First-principles data

DFT (r2SCAN) run on Au9Ga2Bi in P6/mmm, no. 191 finished: ρλ product along the least favorable axis = 16.4 ×10⁻¹⁶ Ω m²
DFT (r2SCAN) run on Ba4SrPd2 in Ima2, no. 46 finished: ρλ product along the least favorable axis = 129 ×10⁻¹⁶ Ω m²
DFT (r2SCAN) run on Y3Au2Ga in P4/mmm finished: ρλ product along the least favorable axis = 18.3 ×10⁻¹⁶ Ω m²
DFT (r2SCAN) run on La9In3C2 in P-3m1, no. 164 finished: ρλ product along the least favorable axis = 44.6 ×10⁻¹⁶ Ω m², degree of transport spin polarisation = -4 %